DFT results

We ran HSE06 on r2SCAN geometries on an O atom (bonded to 2 In and 2 Zn; 3.71 Å from the defect) at an O vacancy holding one H (charge -1; as H on metal; the missing O was bonded to 1 In, 1 Ga and 1 Zn; nearest metals Zn at 1.6 Å, In at 2.0 Å, Ga at 2.5 Å, Zn at 3.1 Å and Zn at 3.5 Å) in melt-quenched amorphous InGaZnO₄ (quench rate 270 K/ps) (remark: such values missed their lab check; a learned potential made the glass; it may ionize in a larger cell; metals trap two of the electrons, and in HSE06 such forms are almost never as stable as charge +1; includes a lasting rearrangement of the glass) and found that its C_Q(¹⁷O) is -2.89 MHz.